DFT results

DFT (r2SCAN) predicts that Sc2MgSiSe6 (R-3) has a formation energy of -1.3 eV/atom.
r²SCAN+D3(BJ) predicts that GaTlSSe (P6_3mc) has a formation energy of -0.4 eV/atom.
vdW-DF-cx gives Ca8BiAsTe4Br2 (C222) (remark: doubtful: it includes the strain energy of another functional's geometry) a formation energy of -1.7 eV/atom.
TM predicts that Hf2Zr2S5Se3 (Pm) (remark: doubtful: it includes the strain energy of another functional's geometry) has a formation energy of -1.6 eV/atom.